L12 La3In, +2% biaxial strain in the (110) plane, other dimensions held by MACE-MPA-0 (machine-learned potential) → total energy per atom referenced to zero strain 6.947 meV per atom, mean in-plane stress σ∥ (positive = tensile) 1.630 GPa
trigonal ordered Mg0.5Cd0.25Zn0.25O in P3m1, #156, +2.25% shear strain between [1-100] and [0001] by MACE-MPA-0 (machine-learned potential) → total energy per atom referenced to zero strain 0.617 meV per atom, τ 0.664 GPa
Cd2AsBr, 2D slab, +2.4% uniaxial strain in its plane, at right angles to a shortest lattice vector by PET-OMat-S (machine-learned potential) → total energy per atom referenced to zero strain 2.134 meV per atom, 2D uniaxial stress σ (positive in tension) 0.649 N/m
rocksalt nickelous oxide, -1% biaxial strain in the (110) plane by MACE-MPA-0 (machine-learned potential) → total energy per atom referenced to zero strain 2.348 meV per atom, mean in-plane stress σ∥ (positive = tensile) -3.897 GPa
hexagonal ordered W0.5Mo0.5Se2 in P-6m2, #187, +2.25% biaxial strain in the (0001) plane by rev-vdW-DF2 → total energy per atom referenced to zero strain 13.63 meV per atom, mean in-plane stress σ∥ (positive = tensile) 4.473 GPa
Mo2SSe3, sheet, +0.75% biaxial strain in its plane by r²SCAN → total energy per atom referenced to zero strain 1.480 meV per atom, average in-plane stress (tensile positive) 1.117 N/m
hexagonal diamond elemental silicon in P63/mmc, #194, +3.6% biaxial strain in the (0001) plane by SCC-DFTB (tight binding) → total energy per atom referenced to zero strain 35.04 meV per atom, mean in-plane stress σ∥ (positive = tensile) 7.273 GPa
tetragonal ordered Sc0.25Ga0.25Al0.5N in P-42m, #111, -0.8% biaxial strain in the (001) plane by PET-MAD-S 1.6 (machine-learned potential) → total energy per atom referenced to zero strain 1.078 meV per atom, mean in-plane stress σ∥ (positive = tensile) -1.880 GPa
titanium(III) bromide (TiBr3), 2D slab, +0.75% uniaxial strain along a shortest lattice vector by PET-OMat-S (machine-learned potential) → total energy per atom referenced to zero strain -0.896 meV per atom, 2D uniaxial stress σ (positive in tension) -0.034 N/m
cubic perovskite CsHgCl3, +1.5% uniaxial strain along [110] by PBEsol+D3 → total energy per atom referenced to zero strain 0.799 meV per atom, σ (uniaxial, tension positive) 0.579 GPa
trigonal Sn3SeTe2 in P-3m1, #164, -0.75% biaxial strain in the (0001) plane by r²SCAN → total energy per atom referenced to zero strain 0.863 meV per atom, mean in-plane stress σ∥ (positive = tensile) -0.584 GPa
rhombohedral barium metatitanate, +4.5% biaxial strain in the (0001) plane, other dimensions held by WC → total energy per atom referenced to zero strain 45.42 meV per atom, mean in-plane stress σ∥ (positive = tensile) 11.42 GPa
ordered Hf0.5Zr0.5SSe, 2D slab, +0.75% biaxial strain in its plane by SevenNet-l3i5 (machine-learned potential) → total energy per atom referenced to zero strain 1.114 meV per atom, average in-plane stress (tensile positive) 0.583 N/m
SrPbTi2O6 in Imm2, +1.5% uniaxial strain along [001] by PBE+U (remark: doubtful: it includes the strain energy of another functional's geometry) → total energy per atom referenced to zero strain 4.310 meV per atom
hexagonal ordered Pt2Ge1.5Si1.5 in P-6m2, #187, +2% uniaxial strain along [11-20] by PET-OMAD-S (machine-learned potential) → total energy per atom referenced to zero strain 1.688 meV per atom, σ (uniaxial, tension positive) 1.580 GPa
TiPtSe2Te2 in P3m1, +0.75% biaxial strain in the (0001) plane by PBE+D3(BJ) → total energy per atom referenced to zero strain 1.060 meV per atom, mean in-plane stress σ∥ (positive = tensile) 0.952 GPa
rhombohedral ordered Mg0.2Zn0.8O in R-3m, #166, -1.5% biaxial strain in the (0001) plane, other dimensions held by MACE-MPA-0 (machine-learned potential) → total energy per atom referenced to zero strain 6.044 meV per atom, mean in-plane stress σ∥ (positive = tensile) -6.618 GPa
TiMoN2O2 in C2/m, +1% biaxial strain in the (010) plane, other dimensions held by PBEsol → total energy per atom referenced to zero strain 2.996 meV per atom, mean in-plane stress σ∥ (positive = tensile) 4.146 GPa
ScAl3C3 in P63/mmc, +1% uniaxial strain along [0001], other dimensions held by PBEsol → total energy per atom referenced to zero strain 1.035 meV per atom, σ (uniaxial, tension positive) 3.001 GPa
trigonal InGaAlP3 in P3m1, #156, +3% biaxial strain in the (0001) plane by PET-OMat-S (machine-learned potential) → total energy per atom referenced to zero strain 18.52 meV per atom, mean in-plane stress σ∥ (positive = tensile) 4.194 GPa
hexagonal YNi2Al3 in P6/mmm, #191, -3% biaxial strain in the (11-20) plane by PET-OMat-S (machine-learned potential) → total energy per atom referenced to zero strain 20.76 meV per atom, mean in-plane stress σ∥ (positive = tensile) -7.252 GPa
Tl-2201 (TBCCO-2201) in I4/mmm, #139, +0.75% biaxial strain in the (100) plane by MACE-MPA-0 (machine-learned potential) → total energy per atom referenced to zero strain 0.745 meV per atom, mean in-plane stress σ∥ (positive = tensile) 0.946 GPa
trigonal ordered W0.5Mo0.5Al5 in P312, #149, -1% biaxial strain in the (0001) plane by PET-OMAD-S (machine-learned potential) → total energy per atom referenced to zero strain 2.518 meV per atom, mean in-plane stress σ∥ (positive = tensile) -2.828 GPa
monoclinic ordered W0.5Mo0.5S1.75Se0.25 in Pm, #6, -3% uniaxial strain along [010], other dimensions held by PET-OMAD-S+D3(BJ) (machine-learned potential) → total energy per atom referenced to zero strain 12.41 meV per atom, σ (uniaxial, tension positive) -8.157 GPa
GeSSe, 2D slab, -1.2% uniaxial strain in its plane, at right angles to a shortest lattice vector by PBE → total energy per atom referenced to zero strain 0.962 meV per atom, 2D uniaxial stress σ (positive in tension) -0.500 N/m
Sb2Se2Te in R-3m, +2% biaxial strain in the (0001) plane, other dimensions held by PET-MAD-S 1.6+D3(BJ) (machine-learned potential) → total energy per atom referenced to zero strain 6.839 meV per atom, mean in-plane stress σ∥ (positive = tensile) 1.834 GPa
rhombohedral Ti2RuFeO6 in R3, #146, -1.5% uniaxial strain along [11-20] by PET-MAD-S 1.6 (machine-learned potential) → total energy per atom referenced to zero strain 0.895 meV per atom, σ (uniaxial, tension positive) -2.113 GPa
InGaSeTe in R3m, -2% biaxial strain in the (0001) plane by LDA → total energy per atom referenced to zero strain 5.915 meV per atom, mean in-plane stress σ∥ (positive = tensile) -1.693 GPa
trigonal ordered MoS0.25Se1.75 in P3m1, #156, -3.6% biaxial strain in the (0001) plane by PBE+D3(BJ) → total energy per atom referenced to zero strain 39.23 meV per atom, mean in-plane stress σ∥ (positive = tensile) -9.406 GPa
trigonal ordered In0.25Ga0.75N in P3m1, #156, +0.5% biaxial strain in the (0001) plane by GFN1-xTB (tight binding) → total energy per atom referenced to zero strain 0.424 meV per atom, mean in-plane stress σ∥ (positive = tensile) 0.936 GPa
rhombohedral NaNdS2 in R-3m, #166, +0.5% biaxial strain in the (0001) plane by PET-OMat-S+D3(BJ) (machine-learned potential) → total energy per atom referenced to zero strain 0.390 meV per atom, mean in-plane stress σ∥ (positive = tensile) 0.534 GPa
orthorhombic ordered Ge0.5Si0.5O2 in Cmmm, #65, -1% biaxial strain in the (100) plane by PET-OMAD-S (machine-learned potential) → total energy per atom referenced to zero strain 3.686 meV per atom, mean in-plane stress σ∥ (positive = tensile) -7.044 GPa